Simulation summary

Calculations on the (001) face of intermetallic Ca4Mg in P-421c (thickness t = 15.4 Å) with LDA yield a work function of 2.92 eV. With LDA, we obtain for P substituting for Se in a sheet of PtTa2S4Se2 (1 in 10) (remark: doubtful) a work function of 5.51 eV.